{"formula": "amorphous phase of In-Ga-Zn-O with 4:1:1 cation stoichiometry", "case": "In atom (bonded to 4 O; to 5 O without the defect; 3.33 Å from the defect) at interstitial H (charge -1; as a hydroxyl; nearest metals In at 2.5 Å, In at 2.7 Å, In at 2.8 Å, In at 3.2 Å and In at 3.3 Å)", "xc": "LAK on r2SCAN geometries", "remark": "such values missed their lab check, which had only other elements; a learned potential made the glass; metals trap two of the electrons, and in HSE06 such forms are almost never as stable as charge +1; includes a lasting rearrangement of the glass", "C_Q(¹¹⁵In) [MHz]": -248}
{"formula": "amorphous InGaZnO₄", "case": "Ga atom (neighbours O at 1.83, 1.86 and 1.88 Å; H at 1.56 Å; nearest metal Ga at 2.93 Å; 1.56 Å from the defect) at an O vacancy holding one H (charge -1; as H on metal; the missing O was bonded to 1 In, 2 Ga and 1 Zn; nearest metals Ga at 1.5 Å, Zn at 1.7 Å, In at 2.4 Å, Ga at 2.5 Å and Ga at 2.9 Å)", "xc": "HSE06 ΔSCF on r2SCAN geometries", "remark": "not checked against measurements; a learned potential made the glass; it may ionize in a larger cell; metals trap two of the electrons, and in HSE06 such forms are almost never as stable as charge +1; without the cell's charged background, about 0.2 eV higher per unit of positive charge", "Ga 2p XPS binding energy shift vs. the mean over Ga atoms in the defect-free film [eV]": -0.67}
{"formula": "near-interface N vacancy in Al₂SiO₅/GaN(0001)", "case": "6.2 Å into the GaN from interface 2, the N face, (000-1), of GaN against Al2SiO5, total charge +2, reaction: H in the N vacancy → the vacancy + H on a nearby anion", "xc": "r2SCAN", "remark": "one path at one site in one model; the products have a lower arrangement; only H's modes are counted; not checked against measurements", "zero-point energy correction to the forward activation energy, with hydrogen [eV]": 0.011, "ZPE(TS) − ZPE(initial state), D isotope [eV]": 0.008, "change in reverse barrier height due to zero-point energy, H case [eV]": -0.157, "ZPE correction to the reverse activation energy (D) [eV]": -0.111, "reaction ZPE change, products minus reactants, with ¹H [eV]": 0.168, "ZPE(final state) − ZPE(initial state), D isotope [eV]": 0.119}
{"formula": "zinc-blende GaAs", "sg": "F4̄3m", "case": "sodium incorporated on the gallium sublattice (Na_Ga), M_tot = 1 μ_B at q = -1, M_tot = 0 μ_B at q = -2", "xc": "HISS", "remark": "such values missed their lab check", "effective vibrational quantum ħΩ at charge -1 along the generalized coordinate Q between charge states -1 and -2 [meV]": 12, "E(q = -2, Req of q = -1) − E(q = -2, Req of q = -2) [eV]": 0.29, "mean number of phonons emitted (Huang–Rhys factor) on relaxing in charge state -2 from the charge -1 geometry": 25, "effective vibrational quantum ħΩ at charge -2 along the generalized coordinate Q between charge states -1 and -2 [meV]": 11, "PL FWHM (0 K, electron capture, initial charge -1) [eV]": 0.12}
{"formula": "amorphous indium zinc oxide with an atomic In:Zn ratio of 1:1", "case": "O atom (bonded to 3 In and 1 Zn at 2.01 to 2.28 Å), quenched structure 7, no defects", "xc": "HSE06 on r2SCAN geometries", "remark": "such values missed their lab check; a learned potential made the glass; the sign means little, as η is near 1", "C_Q(¹⁷O) [MHz]": -2.24}
{"formula": "substitutional Nb on the Rh site 3.3 Å below the Si-terminated (011) surface of MnP-type RhSi", "case": "crystal axes b, a, c in order of increasing length", "xc": "rev-vdW-DF2", "height of Nb relative to the top atomic plane of the clean surface [angstrom]": -3.12, "shift of Nb from its lattice site [angstrom]": 0.22, "closest niobium–silicon contact distance [angstrom]": 2.56, "closest niobium–rhodium contact distance [angstrom]": 2.71, "atoms-in-molecules (AIM) charge of niobium [e]": 1.07, "maximal displacement magnitude among host atoms [angstrom]": 0.28}
{"formula": "homogeneous gas-phase protolytic reaction between SiH₃N(CH₃)₂ and (CH₃)₃CNH₂ producing SiH₃NHC(CH₃)₃ and HN(CH₃)₂", "xc": "ωB97M-V//ωB97X-D3(BJ)", "remark": "this method missed its lab check on activation energies", "enthalpy of the singlet transition state relative to the separated reactants at 298 K [kJ mol⁻¹]": 102.7}
{"formula": "a-CaMgSi₂O₆", "case": "one Ar atom, lowest-energy interstitial site of one cell, centre 2.59 Å from the nearest pristine host atom, shortest contact with the host Ar···O 2.83 Å, static configuration", "xc": "r2SCAN+rVV10", "remark": "a learned potential made the glass", "highest harmonic eigenfrequency of the guest with the glass immobilised [1/cm]": 180, "harmonic wavenumber ν̃ of the 2nd highest guest mode in a rigid glass matrix [1/cm]": 120, "rigid-host harmonic frequency ω of guest mode 3 (in descending order of frequency) [1/cm]": 100}
{"formula": "amorphous In-Ga oxide (In:Ga = 3:1)", "case": "Ga atom (bonded to 4 O at 1.83 to 1.93 Å), defect-free, quenched sample 7", "xc": "r2SCAN", "remark": "such values missed their lab check; a learned potential made the glass; the sign means little, as η is near 1", "⁷¹Ga QCC (C_Q) [MHz]": -17.2, "quadrupole asymmetry parameter η": 0.96}
{"formula": "NiSi deposited by thermal ALD on Ni/Si-terminated NiSi(010) (axes b < a < c), Ni(PF₃)₄ then SiCl₄ then H₂", "case": "doses: 10 Pa for 2 s then 100 Pa for 10 s then 100 Pa for 10 s, with 5 s purges", "xc": "a mean-field microkinetic model on r2SCAN+rVV10//rev-vdW-DF2 (worse than guessing on published processes)", "remark": "this model missed its lab check; no growth of NiSi; that may be false, as this functional puts deposition too far uphill", "net growth per cycle (GPC) of Ni at 100 °C [atoms/nm²]": 0.00, "net growth per cycle (GPC) of Si at 100 °C [atoms/nm²]": 0.00, "net growth per cycle (GPC) of Ni at 200 °C [atoms/nm²]": 0.00, "net growth per cycle (GPC) of Si at 200 °C [atoms/nm²]": 0.00, "net growth per cycle (GPC) of Ni at 300 °C [atoms/nm²]": 0.00, "net growth per cycle (GPC) of Si at 300 °C [atoms/nm²]": 0.00}
{"formula": "parallel bilayer of CdI2-type ZnBr2 on ZrS2 midway between AbC AbC and AbC BcA stacking", "case": "stacking listed bottom to top, anions in uppercase, layers strained to a common in-plane lattice constant", "xc": "optB86b-vdW", "remark": "not checked against measurements", "dipole potential step (upper vacuum relative to lower vacuum) [mV]": 94.1}
{"formula": "N1 Ti1", "sg": "Fm3̄m", "case": "interstitial phosphorus atom (Pᵢ), ground-state site, kick-out geometry with P on the N site, P neighbors: 6 Ti and 2 N, matrix N shifted off-lattice, P source gas: P2", "xc": "PBEsol on rescaled r2SCAN geometries", "remark": "not checked against measurements; the small cell strains the interstitial, raising its energy", "solution energy without ZPE correction [eV]": 7.20, "solution energy including r2SCAN zero-point energy [eV]": 7.26}